Crystal, Symmetry, System, Theory, Remark, Result
monoclinic zirconium(IV) oxide, -, "substitutional vanadium impurity at the zirconium site, net magnetization 0 μB (q = +1), 1 μB (q = 0)", r2SCAN, "such barriers missed their lab check, and real ones can be far lower", Marcus capture barrier (electron capture at charge +1) 0.68 eV
4H-SiC, P63mc, "As on Si's site next to a vacancy of Si, on the hexagonal site of Si and the quasi-cubic site of Si, net spin 3 μB at charge 0 and 2 μB at charge -1, in a metastable form at charge -1", HISS, "the same atoms are lower as another defect; the spin is unsure; such barriers missed their lab check, and real ones can be far lower", Marcus capture barrier (hole capture at charge -1) 2.28 eV
bixbyite diindium trioxide, -, "indium vacancy complexed with a substitutional fluorine impurity at the oxygen site (V(In)–F(O)), In site type: 6 × O at mean 2.19 Å, spin polarization 1 μB at q = -1 and 0 μB at q = -2", DD-r2SCAN, "one charge is never the lowest (negative U); the host also self-traps holes; such barriers missed their lab check, and real ones can be far lower", Marcus capture barrier (hole capture at charge -2) 0.21 eV